At the HSE level, the N_Ge–In_Ge complex in germanium (at the measured lattice, charge -1, spin 1/2, about C3v symmetry, nucleus: Ge with 1 N at 2.06 Å and 3 Ge at 2.49 to 2.51 Å, with the most spin, mean of 3 alike) (remark: the cell is far too small for this state; sensitive to the k-mesh; the isotropic part lacks core polarization) shows an isotropic hyperfine coupling A_iso of the ⁷³Ge nucleus of -68.6 MHz and an anisotropic ⁷³Ge hyperfine coupling constant b (A∥ = a + 2b) of -2.35 MHz.